Calculated properties

With vdW-DF3-opt2, we obtain for the (101) face of LaSc₅Zn₄ [P4/mmm] (6.5 Å film) a work function of 3.66 eV.